Calculations on CuAl2-type RhZr2 with HISS yield a density of states within about 0.2 eV of the Fermi level of 0.814 states/eV per atom.
With revTPSS, we obtain for ZrVSi in P4/nmm a density of states within about 0.2 eV of the Fermi level of 0.490 states/eV per atom.
Calculations on molybdenum triboride in R-3m (+2.4% biaxial strain in (0001), no Poisson relaxation) with r2SCAN yield a density of states within about 0.2 eV of the Fermi level of 0.120 states/eV per atom, an energy relative to the unstrained cell of 22.80 meV/atom and a mean in-plane stress, positive in tension of 15.77 GPa.
Calculations on Ni2AlSi in Fm-3m (fixed Ru2AlSi cell) with LDA yield a density of states within about 0.2 eV of the Fermi level of 0.356 states/eV per atom, a mean Fermi velocity of 6.991 10⁵ m/s and a largest spin moment on one atom of 0.000 μB.
With BLYP, we obtain for In3Al2N3As2 in R3m (remark: doubtful) a density of states within about 0.2 eV of the Fermi level of 0.141 states/eV per atom.
With r2SCAN, we obtain for TiTa2W5 in I4/mmm a density of states within about 0.2 eV of the Fermi level of 0.811 states/eV per atom.
With r2SCAN-L, we obtain for CaZnSn in P63/mmc (fixed BaZnSn cell) a density of states within about 0.2 eV of the Fermi level of 0.324 states/eV per atom.
Calculations on Ni2B in I4/mcm (+2.4% uniaxial strain along [001], other dimensions held) with rev-vdW-DF2 yield a density of states within about 0.2 eV of the Fermi level of 0.599 states/eV per atom.
Calculations on ZrTiZn in P4/mmm with PBEsol yield a density of states within about 0.2 eV of the Fermi level of 1.099 states/eV per atom, a shear modulus (Hill average) of 25.01 GPa, a Young's modulus (Hill average) of 69.64 GPa, an elastic constant C11 of 143.1 GPa, an elastic constant C12 of 75.39 GPa and an elastic constant C13 of 112.8 GPa.
With PBEsol+SOC, we obtain for VMo3Ru4 in P-6m2 a density of states within about 0.2 eV of the Fermi level of 1.102 states/eV per atom, a largest spin moment on one atom of 0.543 μB and a largest orbital moment on one atom, in size of 0.014 μB.
Calculations on PtAu2 in C2/m (+1.2% uniaxial strain parallel to [100]) with PBEsol yield a density of states within about 0.2 eV of the Fermi level of 0.498 states/eV per atom, an energy relative to the unstrained cell of 0.427 meV/atom and a uniaxial stress, positive in tension of 0.900 GPa.
Calculations on Hf3Ru2Ni in P4/mmm with HISS+SOC yield a density of states within about 0.2 eV of the Fermi level of 0.507 states/eV per atom.
Calculations on CuTaSn in P63/mmc with PBEsol yield a density of states within about 0.2 eV of the Fermi level of 0.807 states/eV per atom, a shear modulus (Hill average) of 27.23 GPa, a Young's modulus (Hill average) of 77.37 GPa, a Drude plasma energy (mean over directions) of 3.887 eV, a Drude plasma energy (in the basal plane) of 3.450 eV and a Drude plasma energy (along c) of 4.639 eV.
With OFR2, we obtain for Ba2CuAl7 in P-4m2 (remark: doubtful) a density of states within about 0.2 eV of the Fermi level of 0.369 states/eV per atom.
Calculations on LiPd2Sn in Fm-3m with MS2 yield a density of states within about 0.2 eV of the Fermi level of 0.395 states/eV per atom and a mean Fermi velocity of 8.769 10⁵ m/s.
Calculations on La2Rh4ZnGe3 in P-4m2 with TPSS yield a density of states within about 0.2 eV of the Fermi level of 0.678 states/eV per atom.
With HISS, we obtain for ZrMoSi6 in P4/mmm (fixed ZrMoAl6 cell) a density of states within about 0.2 eV of the Fermi level of 0.501 states/eV per atom, a spin polarisation near the Fermi level of 14.59 % and a largest spin moment on one atom of 0.981 μB.
With MN15-L, we obtain for CuGeP2 in I-42d a density of states within about 0.2 eV of the Fermi level of 0.501 states/eV per atom.
Calculations on VNb in Cmmm with HSE06 yield a density of states within about 0.2 eV of the Fermi level of 1.168 states/eV per atom and a mean Fermi velocity of 5.088 10⁵ m/s.
With PBEsol, we obtain for Ca2CuSi in Fm-3m a density of states within about 0.2 eV of the Fermi level of 0.455 states/eV per atom, a mean Fermi velocity of 5.133 10⁵ m/s, a Drude plasma energy (mean over directions) of 4.276 eV and a resistivity times mean free path, ρλ (mean over directions) of 15.04 10⁻¹⁶ Ω m².
Calculations on LiGaTe2 in P3m1 with r2SCAN+rVV10 (remark: doubtful) yield a density of states within about 0.2 eV of the Fermi level of 0.249 states/eV per atom.
Calculations on VNi2Si2 in I4/mmm with BLYP yield a density of states within about 0.2 eV of the Fermi level of 0.531 states/eV per atom, a spin polarisation near the Fermi level of -43.22 % and a largest spin moment on one atom of 0.947 μB.
With HSE06, we obtain for YZrSb2 in R-3m a density of states within about 0.2 eV of the Fermi level of 0.460 states/eV per atom and a mean Fermi velocity of 5.692 10⁵ m/s.
Calculations on Pt2CuGa in Cmmm with HSE06 yield a density of states within about 0.2 eV of the Fermi level of 0.224 states/eV per atom and a mean Fermi velocity of 10.40 10⁵ m/s.